Simulation summary

the reaction Al(Me-amd)* → Al* + Me-amd* on Al/Sc-terminated Al3Sc(111) (Me-amd: N,N'-dimethylacetamidinate) was studied in harmonic transition-state theory on optB88-vdW//rev-vdW-DF2 (remark: the same calculation in rev-vdW-DF2 missed its lab check on barriers), where its decadic logarithm of the forward rate coefficient in s⁻¹ at 200 °C equals 8.0, its decadic logarithm of the forward rate coefficient in s⁻¹ at 300 °C equals 8.8, its decadic logarithm of the forward rate coefficient in s⁻¹ at 400 °C equals 9.4 and its log10 of the site-normalized backward rate constant in s⁻¹ at unit coverages, 300 °C equals 7.9.
the reaction SiH3I* → SiH3* + I* on Cu(111) was studied in RPBE//rev-vdW-DF2, where its ETS relative to the gas-phase reactant equals 0.43 eV.
An O atom (bonded to 1 In and 2 Zn; to 2 In and 2 Zn without the defect; 2.57 Å from the defect) at an O vacancy (charge +2; the missing O was bonded to 2 In and 1 Ga; nearest metals In at 2.5 Å, In at 2.6 Å, Ga at 2.6 Å, Ga at 3.2 Å and Zn at 3.2 Å) in melt-quenched amorphous InGaZnO₄ (quench rate 3 K/ps) was studied in LAK on r²SCAN geometries (remark: such values missed their lab check; a learned potential made the glass), where its C_Q (e²qQ/h) of ¹⁷O equals 3.73 MHz.
CuAu I (r2SCAN structure) was studied in HSE06 + Boltzmann transport with a constant mean free path (remark: the same calculation in r2SCAN missed its lab check; the lattice has imaginary phonons at 295 K in one or more functionals), where its 295 K ordinary Hall coeff. (low field, B along a, − for electrons, + for holes) equals -0.583 ×10⁻¹⁰ m³/C, its initial slope dρ_H/dB of the ordinary Hall resistivity at 295 K for B ∥ c (negative if electron-like) equals -0.604 ×10⁻¹⁰ m³/C and its ordinary Hall coefficient R0 in the weak-field limit at 295 K, averaged over directions (negative for electron-like carriers) equals -0.590 ×10⁻¹⁰ m³/C.